Calculated properties

With rev-vdW-DF2, we obtain for the band of the antisymmetric deformation of CH3 bonded to N (12 modes per cell) at the reacting site after the step Ge-H* + Hf(NMe2)4 → Ge-Hf(NMe2)3* + HNMe2 on Ge(100)-(2×1), with one H on each dimer atom (1.3 nm² cell) (remark: not checked against measurements; the product may have lower forms) an infrared intensity (per cell, field normal to the surface) of 16 km/mol.
Calculations on LiNbO3 (space group R3c) (LiNbO3-type structure, in tension along [2-1-10], other stresses relaxed) with r²SCAN (remark: this method missed its lab check) yield an ideal tensile strength (first peak of the true stress) of 10.4 GPa and a ratio of the ideal strength to the Young's modulus of 0.059.
Calculations on CCCCC* dissociation to CCC* + C2* on Si-terminated TiSi2 (C54) (111) with optB88-vdW//rev-vdW-DF2 (remark: not checked against measurements; the surface itself rearranges) yield a reaction energy (each species adsorbed separately) of 0.50 eV.
With r2SCAN+rVV10, we obtain for the reaction GeH4 → GeH3* + H* (dissociative adsorption) on adsorbate-free Ir(111) (surface cell area 1.02 nm²) (remark: this method missed its lab check on barriers; no saddle was found) an activation barrier (from the start of the path) of 0.00 eV.
Calculations on interstitial H in amorphous Ga-Zn oxide (Ga:Zn = 1:5) (150-atom sample no. 1) with HSE06 (relaxed in HSE06) + transition-state theory with r2SCAN prefactors (remark: a learned potential made the glass; the activation energy is too high, to judge by measurements) yield an activation energy of the defect's diffusivity (charge +1, 100 to 400 °C) of 1.42 eV and a log10 of the diffusivity's Arrhenius prefactor in cm²/s (charge +1, 100 to 400 °C) of -0.6.
With LDA, we obtain for zinc blende Ga0.75Sc0.25N doped with 12.5% Gd on the cation sites (zero pressure, one Ga30Sc12Gd6N48 SQS) (remark: not checked against measurements) an energy relative to the wurtzite phase of 66.9 meV per formula unit.
With r2SCAN on HSE06 geometries, we obtain for a complex of iron incorporated on the gallium sublattice and a gallium vacancy in wurtzite GaN (charge -3, spin 5/2, about C1 symmetry, nucleus: N with 3 Ga at 1.91 to 1.94 Å and 1 Fe at 2.03 Å, 2.03 Å from the atom with the most spin) (remark: in a test radical the isotropic part was over 25% off the all-electron value) an isotropic ¹⁴N hyperfine coupling a of 7.43 MHz and an axial ¹⁴N hyperfine coupling b (A∥ = a + 2b) of 1.07 MHz.
Calculations on a complex of the hydrogen interstitial and the hydrogen interstitial in theta-Al2O3 (charge 0, Cs symmetry, local vibrational mode: the highest of 5, mainly a stretch of H-H) with HSE06 at r2SCAN's lattice yield a harmonic wavenumber of 4428 cm-1.
Calculations on wurtzite GaN with 16.7% In on the cation sublattice ((0001) epitaxial film, +3% biaxial strain, alloy modeled by one Ga40In8N48 SQS) with LDA (remark: the same calculation in r2SCAN+rVV10 missed its lab check) yield an optical permittivity perpendicular to c of 6.40 and an optical permittivity along c of 6.38.
With scalar-relativistic PBE0, we obtain for a pair of neutral Co and Rh atoms in vacuum (lowest electronic state found, relative to the separated-atom limit) (remark: not checked against measurements) an interaction energy (0.3 Å apart) of 7796.4 eV, an interaction energy (0.35 Å apart) of 5236.0 eV, an interaction energy (0.4 Å apart) of 3631.6 eV, an interaction energy (0.45 Å apart) of 2593.7 eV, an interaction energy (0.5 Å apart) of 1905.0 eV and an interaction energy (0.6 Å apart) of 1014.7 eV.
With r²SCAN, we obtain for an O atom (neighbours Ga at 1.84 Å (which has 4 O), Ga at 1.86 Å (4 O), Zn at 1.99 Å (4 O); 2.53 Å from the defect) at an O vacancy holding one H (charge -1; as H on metal; the missing O was bonded to 3 Ga and 1 Zn; nearest metals Ga at 2.0 Å, Ga at 2.2 Å, Ga at 2.4 Å, Zn at 2.4 Å and Ga at 3.0 Å) in amorphous In-Ga-Zn oxide (In:Ga:Zn = 1:3:2) (remark: not checked against measurements; a learned potential made the glass; it may ionize in a larger cell; metals trap two of the electrons, and in HSE06 such forms are almost never as stable as charge +1; includes a lasting rearrangement of the glass; without the cell's charged background, about 0.2 eV higher per unit of positive charge; with the core hole its sign may differ) an initial-state O 1s binding-energy shift (relative to its element's mean in the defect-free film) of 0.48 eV and an initial-state O 1s binding-energy shift (relative to the same atom without the defect) of 0.63 eV.
Calculations on the ligand transfer F* + Hacac → acac* + HF, which hands acac to a top Zn atom (originally bonded to 4 F and 1 O) on fluorinated (10-10)-oriented wurtzite ZnO, fluorine areal density 11.9×10¹⁴ cm⁻² (surface unit cell of 1.34 nm²) with r2SCAN+rVV10 (remark: the surface is metastable, as it has a lower form) yield a length of the new O-Zn bond in the product of 1.94 Å.
Calculations on the gas-phase dissociation (CF3)2C=CH2 → (CF3)2CCH + H (parent molecule: hexafluoroisobutene) with r2SCAN-D4//ωB97X-D3(BJ) (remark: not checked against measurements) yield a bond dissociation energy at 0 K of 4.63 eV.
Calculations on a complex of fluorine incorporated on the oxygen sublattice and a gallium vacancy in β-Ga2O3 (space group C2/m, no. 12) (global-minimum configuration found for each charge state) with HSE06 (remark: the supercell may bias an open shell's anisotropy; not checked against measurements) yield a change in formation energy at a hydrostatic volume change of -1.5% (charge -1, Fermi level at the valence band top) of -62 meV, a change in formation energy at a hydrostatic volume change of +1.5% (charge -1, Fermi level at the valence band top) of 44 meV, a change in formation energy at -2% biaxial strain in the (001) plane (charge -1, Fermi level at the valence band top) of -330 meV, a change in formation energy at +2% biaxial strain in the (001) plane (charge -1, Fermi level at the valence band top) of 199 meV, a change in formation energy at -1% strain under uniaxial stress along [100] (charge -1, Fermi level at the valence band top) of 1 meV and a change in formation energy at +1% strain under uniaxial stress along [100] (charge -1, Fermi level at the valence band top) of -3 meV.
Calculations on Ta solute at the Σ5(310)[001] STGB in fcc Cu (on a Cu site at a distance of 2.1 Å from the grain boundary plane, 1 solute atom per 0.81 nm² of boundary) with r²SCAN (remark: this method missed its lab check) yield a segregation energy from a substitutional site in bulk Cu (negative if bound) of -0.36 eV.
With ωB97M-V/SMD//B3LYP-D4, we obtain for the aqueous cleavage of the Si-N bond of Si(NH2)2-NH in the ring Si(NH2)2NH(SiH2NH) (a cluster model of silicon nitride) by F⁻ (3 further explicit waters, etchant at 1 mol/L, associative path) (remark: this method missed its lab check; ωB97M-V's Si-N barriers are far below those from measured etch rates) a gas-phase electronic part of the Gibbs energy barrier at 25 °C of -59.4 kJ/mol, a continuum solvation part of the Gibbs energy barrier at 25 °C of 42.3 kJ/mol, a zero-point part of the Gibbs energy barrier at 25 °C of 12.4 kJ/mol, a thermal enthalpy part of the Gibbs energy barrier at 25 °C of -4.1 kJ/mol and an entropic (-TΔS) part of the Gibbs energy barrier at 25 °C of 63.4 kJ/mol.
With GGA-PBEsol, we obtain for P42/nmc-phase HfO2 whose cation sites are 6.25% Sc and whose O sites are 1.56% vacant, the vacancies compensating the dopant (0% biaxial strain relative to the polar phase's (001) plane, lowest-energy orientation for this phase, one Hf30Sc2O63 SQS cell) (remark: not checked against measurements; the tetragonal cell is distorted, and is tetragonal only on average) a mean optical permittivity of 5.07.
With HSE06 on r2SCAN geometries, we obtain for an O atom (neighbours In at 2.12 Å (which has 5 O), In at 2.13 Å (3 O), Zn at 2.19 Å (5 O), In at 2.23 Å (6 O); 2.92 Å from the defect) at an O vacancy holding one H (charge 0; as H on metal; the missing O was bonded to 3 In; nearest metals In at 1.7 Å, Zn at 2.4 Å, In at 2.5 Å, Zn at 2.5 Å and Zn at 3.2 Å) in amorphous InZnO_x (In/Zn = 2/1) (remark: a learned potential made the glass; the structure isn't a minimum in HSE06; it may ionize in a larger cell; this form is never the stable one in HSE06) a net s spin on the atom (in its PAW sphere) of 0.003 electrons and a net p spin on the atom (in its PAW sphere) of 0.034 electrons.
Calculations on copper diffusion via vacancies in MoC (space group P-6m2, no. 187) (substitutional on the C site, paired with V_C) with RPBE on r2SCAN geometries (remark: not checked against measurements) yield a solute-vacancy binding energy (positive if they attract) of 0.31 eV.
With transition-state theory on rev-vdW-DF2//r2SCAN+rVV10, we obtain for the reaction [C4H9S]* + HfCp2Cl2 → Cl* + [C4H9S]Hf(C5H5)2Cl (HfCp2Cl2 = dichlorobis(cyclopentadienyl)hafnium) at a full inhibitor layer of butanethiol (bound by BuSH → C4H9S* + ½ H2; 5.7 per nm²), less one molecule per cell, on clean ruthenium (0001) surface (1.57 nm² periodic slab, gas held at 10 Pa) (remark: not checked against measurements; a higher saddle may lie on the way; from a constrained structure, not a true saddle; with estimated vibrations) a log10 of the net rate per site in s⁻¹, ignoring competing reactions (150 °C) of -36.5, a log10 of the net rate per site in s⁻¹, ignoring competing reactions (250 °C) of -30.0 and a log10 of the net rate per site in s⁻¹, ignoring competing reactions (350 °C) of -25.5.
Calculations on the reaction Hf* + 4 F* + 4 Sn(acac)2(g) → Hf(acac)4(g) + 4 SnF(acac)(g) at the added Hf atom (originally bonded to 6 F) on (100) HfF4 with one additional HfF4 unit (surface unit cell of 1.52 nm²) with RPBE//r2SCAN+rVV10 (remark: r2SCAN+rVV10 missed its lab check on which materials etch) yield an overall reaction energy per atom removed of -0.50 eV.
Calculations on gaseous Hguan⁺ (doublet, cation of: N,N'-diisopropyl-N'',N''-dimethylguanidine) with ωB97X-D3(BJ) yield a Hirshfeld charge on the C atom that bears no H of 0.20 e, a Hirshfeld charge on the NH group of 0.07 e, a lowest Hirshfeld spin population on one CH3 group of 0.00, a highest Hirshfeld spin population on one CH3 group of 0.02, a lowest Hirshfeld spin population on one CH group of 0.01 and a highest Hirshfeld spin population on one CH group of 0.11.
With PBEsol ΔSCF on r2SCAN geometries, we obtain for a complex of germanium incorporated on the silicon sublattice and a nitrogen vacancy in β-Si3N4 (charge -1, on the N site with 3 Si at 1.73 to 1.74 Å, atom: Si with 3 N at 1.73 to 1.80 Å, 1.7 Å from the defect) (remark: such values missed their lab check; the frozen core may make Si's shifts 10 to 20% too large) a core-level Si 2p binding-energy shift (relative to the perfect crystal) of -1.41 eV.
Calculations on rhenium incorporated on the magnesium sublattice in B1 MgO with r²SCAN (remark: the spin is unsure) yield a local moment on the Re atom (charge +4, in its PAW sphere) of 0.79 μB, a local moment on the Re atom (charge +3, in its PAW sphere) of 1.61 μB, a local moment on the Re atom (charge +2, in its PAW sphere) of 2.46 μB, a local moment on the Re atom (charge +1, in its PAW sphere) of 1.68 μB and a local moment on the Re atom (charge 0, in its PAW sphere) of 0.84 μB.
Calculations on initially clean amorphous InGaZnO4 with 6.9 adsorbed H atoms per nm² (surface unit cell of 1.16 nm²) with RPBE//r2SCAN+rVV10 (remark: a rebuilt layer, which a real surface needn't reach; one patch of a glass that a learned potential made) yield a shift of the vacuum level from the unmodified surface (against the potential deep in the slab) of -0.47 eV.
Calculations on the reaction Si-N + HF → Si-F + H-N of one molecule with one Si-N bond in amorphous SiCN:H with a hydrogen content of 21 at.% (simulation cell Si46N32C26H28) (at one 1.77 Å bond picked for a low transition state, with the attacked Si bonded to 1 H and 3 N, and the leaving N to 3 Si at angles of 113° and 116° to the bond, with the molecule beside it, before it reacts) with r2SCAN+rVV10 (remark: the glass is a bond-switching model) yield a distance from the attacked Si to the leaving N of 1.80 Å, a distance from the attacked Si to the molecule's F of 3.17 Å, a distance from the molecule's F to the transferred H of 1.06 Å and a distance from the leaving N to the transferred H of 1.37 Å.
With r2SCAN + spin-orbit coupling, we obtain for SrNi2Ge (space group P63/mmc, no. 194) (remark: not checked against measurements) a ballistic conductance per area (across the (0001) plane) of 0.191 ×10¹⁵ S/m², a ballistic conductance per area (across the (10-10) plane) of 0.862 ×10¹⁵ S/m², a ballistic conductance per area (across the (11-20) plane) of 0.849 ×10¹⁵ S/m², a ballistic conductance per area (across the (10-11) plane) of 0.819 ×10¹⁵ S/m² and a ballistic conductance per area (mean over all planes) of 0.686 ×10¹⁵ S/m².
Calculations on one NH3 molecule on free-standing monolayer h-BN with a ten-atom hole (two fused rings) whose 8 rim atoms each carry one H (the relaxed defect's two sides differ, and one is called the upper, in its physisorption well on the upper side) with r2SCAN+rVV10 yield a height of its centre of mass above the sheet's mid-plane of 1.58 Å, a lateral distance of its centre of mass from the defect's centre of 0.15 Å, an angle between the line from the molecule's N to the mean of its H and the normal that points away from the sheet of 50 degrees, a Bader charge of the molecule of 0.01 e, a shortest distance from the molecule's N to the sheet's H of 2.32 Å and a shortest distance from the molecule's H to the sheet's H of 2.15 Å.
Calculations on a Mo atom (bonded to 6 C) of intact adsorbed Mo(CO)6 on hydroxylated monoclinic HfO2(-111), with 2.3 terminal OH and 2.3 bridging OH per nm² (coverage 0.76 per nm²) with HSE06 ΔSCF on r2SCAN+rVV10 geometries (remark: its lab check passed, but had no case like this; its calibration, in a metal, may not carry over; a bond of the surface opens; less sure for a transition metal in a compound) yield a core-level Mo 3d5/2 binding energy (from the vacuum level of the adsorbate-free surface, calibrated to one measured line) of 233.31 eV.
With r2SCAN with HSE06 band edges, we obtain for fluorine incorporated on the silicon sublattice in FeSi-type RuSi (space group P213, no. 198) (at the chemical-potential limit giving the lowest formation energy, Δμ(F) = -3.91 eV, Δμ(Si) = -1.32 eV (elemental references)) (remark: an unsure finite-size correction; not checked against measurements) a formation energy with Fermi level at valence band top (charge +1) of 3.91 eV, a formation energy with Fermi level at valence band top (charge 0) of 4.36 eV, a formation energy with Fermi level at valence band top (charge -1) of 4.82 eV and a formation energy with Fermi level in mid gap of 4.28 eV.
Calculations on (CH3)3CNH2 on NH-precovered Rh(111) (7.9 NH/nm²) (1.01 nm² surface supercell) with optB88-vdW//rev-vdW-DF2 (remark: the same calculation in rev-vdW-DF2 missed its lab check on clean surfaces) yield an adsorption energy (negative if bound) of -0.68 eV.
Calculations on a substitutional niobium atom in diamond cubic Si (space group Fd-3m, no. 227) (global-minimum configuration found for each charge state) with r²SCAN yield a relaxation volume (charge 0) of 10.0 Å³, a slope of the formation energy with tensile biaxial strain in the (001) plane (charge 0, minimum over orientations) of -94 meV/%, a slope of the formation energy with tensile biaxial strain in the (001) plane (charge 0, maximum over orientations) of -41 meV/%, a slope of the formation energy with tensile strain under uniaxial stress along [110] (charge 0, minimum over orientations) of -44 meV/% and a slope of the formation energy with tensile strain under uniaxial stress along [110] (charge 0, maximum over orientations) of -19 meV/%.